Calculated properties

Formula	Space group	Case	Functional	Remark	Result
C14H8Fe2N6O4S4	P-1	under an applied pressure of 6 GPa	LDA+U	-	largest spin moment on one atom 3.003 μB
HfTiGe	P4/nmm	+2% biaxial strain in the (110) plane	r²SCAN	-	density of states within about 0.2 eV of the Fermi level 0.760 states/eV per atom; energy relative to the unstrained cell 12.90 meV/atom; mean in-plane stress, positive in tension 5.846 GPa
NaMnAsO4	I-4	spins 120° spiral	PBEsol	-	mean distance to the nearest neighbour 1.849 Å
KBrI6	C2/m	-	SevenNet-l3i5+D3(BJ) (machine-learned potential)	without LO-TO splitting	highest zone-center phonon frequency 178 cm⁻¹